Computed values

formula  symmetry  method  remark  result
GaBa2O4  No. 139  DFT (PBEsol)  -  Voigt–Reuss–Hill shear modulus 39.77 GPa; modulus of elasticity (Hill average) 105.1 GPa; C11 156.1 GPa; C12 59.46 GPa; C13 73.13 GPa; C33 160.8 GPa
YGaO2S  P4mm  PET-OMAD-S (machine-learned potential)  -  Voigt–Reuss–Hill shear modulus 53.12 GPa; modulus of elasticity (Hill average) 137.0 GPa; C11 195.5 GPa; C12 100.3 GPa; C13 56.20 GPa; C33 171.6 GPa
GaZnTaHf  No. 119  PET-OMAD-S (machine-learned potential)  -  Voigt–Reuss–Hill shear modulus 62.87 GPa; modulus of elasticity (Hill average) 164.2 GPa; C11 187.2 GPa; C12 127.1 GPa; C13 110.3 GPa; C33 202.0 GPa
cotunnite-type SrH2  Pnma  DFT (r2SCAN)  -  Voigt–Reuss–Hill shear modulus 26.70 GPa; modulus of elasticity (Hill average) 65.42 GPa; isotropic Poisson ratio (VRH) 0.225; v_L (polycrystal) 4.747 km s⁻¹; isotropic aggregate V_S 2.827 km s⁻¹
VNiSi  P63/mmc  PET-OMat-S (machine-learned potential)  -  Voigt–Reuss–Hill shear modulus 82.36 GPa; modulus of elasticity (Hill average) 216.4 GPa; isotropic Poisson ratio (VRH) 0.314; v_L (polycrystal) 6.927 km s⁻¹; isotropic aggregate V_S 3.607 km s⁻¹; θ_D from elastic constants 524.3 K
WZrGe2  P-6m2  PET-OMAD-S (machine-learned potential)  doubtful: it relaxed to a cell whose proportions differ from the given one's by over 8%  Voigt–Reuss–Hill shear modulus 45.03 GPa; modulus of elasticity (Hill average) 121.6 GPa; C11 145.5 GPa; C12 109.9 GPa; C13 151.0 GPa; C33 248.2 GPa
ordered Ti0.5Zr0.5In0.5Ga0.5  No. 99  SevenNet-l3i5 (machine-learned potential)  doubtful: it relaxed to a cell whose proportions differ from the given one's by over 8%  Voigt–Reuss–Hill shear modulus 18.70 GPa; modulus of elasticity (Hill average) 52.70 GPa; C11 119.5 GPa; C12 80.72 GPa; C13 91.74 GPa; C33 100.4 GPa
zirconium(IV) telluride (ZrTe2)  No. 11  PET-OMAD-S (machine-learned potential)  -  Voigt–Reuss–Hill shear modulus 26.87 GPa; modulus of elasticity (Hill average) 69.72 GPa; isotropic Poisson ratio (VRH) 0.297; v_L (polycrystal) 3.661 km s⁻¹; isotropic aggregate V_S 1.966 km s⁻¹; θ_D from elastic constants 216.3 K
AlGa2In3N6  No. 156  GFN1-xTB (tight binding)  -  Voigt–Reuss–Hill shear modulus 35.69 GPa; modulus of elasticity (Hill average) 94.12 GPa; C11 134.3 GPa; C12 59.81 GPa; C13 57.14 GPa; C33 164.9 GPa
ZrWS4  Cm  GFN1-xTB (tight binding)  doubtful: it relaxed to a cell whose proportions differ from the given one's by over 8%  Voigt–Reuss–Hill shear modulus 22.20 GPa; modulus of elasticity (Hill average) 58.52 GPa; isotropic Poisson ratio (VRH) 0.318
InCsI2  No. 166  PET-MAD-S 1.6 (machine-learned potential)  -  Voigt–Reuss–Hill shear modulus 5.18 GPa; modulus of elasticity (Hill average) 13.37 GPa; C11 16.67 GPa; C12 5.45 GPa; C13 9.09 GPa; C33 15.30 GPa
NbFr2OF5  No. 107  PET-MAD-S 1.6 (machine-learned potential)  -  Voigt–Reuss–Hill shear modulus 3.86 GPa; modulus of elasticity (Hill average) 10.31 GPa; C11 24.19 GPa; C12 4.76 GPa; C13 3.86 GPa; C33 21.24 GPa